According to CCSD(T)//ωB97X-D3(BJ), gaseous InH3(NCMe) (name: (acetonitrile)trihydridoindium) (remark: not checked against measurements) has a vertical IP of 9.43 eV, an ionization energy (adiabatic, cation in loosely held pieces) of 8.44 eV, an adiabatic EA with the anion optimized to a complex of weakly interacting fragments of 0.46 eV and a vertical detachment energy of the anion (weakly bound fragments) of 1.60 eV. At the B2GP-PLYP-D3(BJ)//ωB97X-D3(BJ) level, gaseous SnMe(OMe)3 (name: trimethoxo(methyl)tin) (remark: not checked against measurements) shows a vertical IP of 9.96 eV, an adiabatic ionisation potential (AIP) of 9.01 eV, an EA (adiabatic) of 0.54 eV and a negative-ion vertical detachment energy of 2.14 eV. At the B2GP-PLYP-D3(BJ)//ωB97X-D3(BJ) level, gaseous SiMeCl2 (name: dichloro(methyl)silicon) (remark: not checked against measurements) shows a vertical IP of 8.44 eV, an adiabatic ionisation potential (AIP) of 7.23 eV, an electron affinity at the fixed neutral geometry of 1.22 eV and a negative-ion vertical detachment energy of 2.88 eV. At the ωB97M-V//ωB97X-D3(BJ) level, gaseous CdCl2 (name: cadmium dichloride) shows a vertical IP of 11.47 eV. According to CCSD(T)//ωB97X-D3(BJ), gaseous RhH3 (name: rhodium trihydride) (remark: not checked against measurements) has a vertical IP of 9.44 eV, an AIE (cation rearranges) of 8.60 eV, an electron affinity at the fixed neutral geometry of 0.18 eV, an EA (adiabatic) of 0.40 eV and a negative-ion vertical detachment energy of 2.80 eV. According to ωB97M-V//ωB97X-D3(BJ), gaseous Mg(iPr)Cl (name: chloro(isopropyl)magnesium) (remark: not checked against measurements) has a vertical IP of 8.78 eV, an adiabatic ionisation potential (AIP) of 8.04 eV, an EA (adiabatic) of 0.50 eV and a negative-ion vertical detachment energy of 1.06 eV. At the ωB97M-V//ωB97X-D3(BJ) level, gaseous Nb(OH)4 (name: tetrahydroxoniobium) (remark: not checked against measurements) shows a vertical IP of 7.03 eV, an adiabatic ionisation potential (AIP) of 5.80 eV, an EA (adiabatic) of 0.47 eV and a negative-ion vertical detachment energy of 1.32 eV. At the PBE0-D3(BJ)//ωB97X-D3(BJ) level, gaseous SeCl(NHMe) (name: chloro(methylamido)selenium) (remark: not checked against measurements) shows a vertical IP of 8.80 eV, an adiabatic ionisation potential (AIP) of 8.31 eV, an adiabatic EA with the anion optimized to a complex of weakly interacting fragments of 1.81 eV and a vertical detachment energy of the anion (weakly bound fragments) of 3.86 eV. At the B2GP-PLYP-D3(BJ)//ωB97X-D3(BJ) level, gaseous OsF2 (name: osmium difluoride) (remark: not checked against measurements) shows a vertical IP of 10.08 eV, an adiabatic ionisation potential (AIP) of 9.94 eV, an electron affinity at the fixed neutral geometry of 2.41 eV, an EA (adiabatic) of 2.44 eV and a negative-ion vertical detachment energy of 2.51 eV. At the PBE0-D3(BJ)//ωB97X-D3(BJ) level, gaseous SiCl3I (name: trichloroiodosilane) shows a vertical IP of 10.03 eV and an adiabatic ionisation potential (AIP) of 9.69 eV. According to r2SCAN-D4//ωB97X-D3(BJ), gaseous PdBr2 (name: palladium dibromide) (remark: not checked against measurements) has a vertical IP of 9.33 eV, an AIE (cation rearranges) of 9.57 eV, an electron affinity at the fixed neutral geometry of 2.78 eV, an EA (adiabatic) of 3.88 eV and a negative-ion vertical detachment energy of 3.84 eV. At the B2GP-PLYP-D3(BJ)//ωB97X-D3(BJ) level, gaseous Mo(EtCp)(CO)2(NO) (name: dicarbonyl(ethylcyclopentadienyl)(nitrosyl)molybdenum) (remark: not checked against measurements; the double hybrid and the other functionals disagree; spin-contaminated) shows a vertical IP of 8.41 eV and an adiabatic ionisation potential (AIP) of 8.24 eV.